Calculated properties

## interstitial H in amorphous In-Ga-Zn oxide (In:Ga:Zn = 10:1:1), 177-atom sample no. 1
HSE06 (relaxed in HSE06) results
remark: a learned potential made the glass; not checked against measurements; the RPA puts such levels lower in energy
thermodynamic transition level (+1/-1) below E_C (most favorable site per charge state, only hydride configurations at q = -1): -1.36 eV
energy separation E_C − E_T for the +1/-1 transition between the lowest-energy sites of the two charge states: -1.08 eV

## nitrogen incorporated in place of oxygen in the amorphous InGaZnO4 network, parent site O, CN = 3: Ga (1.84 Å), Zn (1.96 Å), In (2.19 Å)
HISS results
remark: a learned potential made the glass; not checked against measurements, and a related check on crystals missed; one site in one model; includes a lasting rearrangement of the glass
(+1/-1) thermodynamic transition level below the conduction band edge: 1.27 eV
(+1/-1) thermodynamic transition level above the valence band edge: 2.22 eV

## nitrogen substituting for oxygen in amorphous indium gallium zinc oxide (In:Ga:Zn = 1:1:2), site: O, original neighbors: Zn 1.93 Å, Zn 2.01 Å, In 2.08 Å, Zn 2.11 Å
DFT-r2SCAN results
remark: a learned potential made the glass; not checked against measurements, and a related check on crystals missed; a single hole may be bound too weakly; one site in one model
donor ionization energy (+1/0): 0.57 eV
(0/-1) thermodynamic transition level below the conduction band edge: 0.31 eV
(+1/0) thermodynamic transition level above the valence band edge: 0.80 eV
acceptor ionization energy (0/-1): 1.06 eV

## Cl on O's site in amorphous In-Ga-Zn oxide (In:Ga:Zn = 2:3:1), at an O site originally bonded to Ga at 1.88 Å, Ga at 2.02 Å, Zn at 2.12 Å, In at 2.22 Å
DFT-r2SCAN results
remark: a learned potential made the glass; not checked against measurements; one site in one model; in a larger cell the conduction band may take its electrons
(+1/-1) thermodynamic transition level below the conduction band edge: -0.73 eV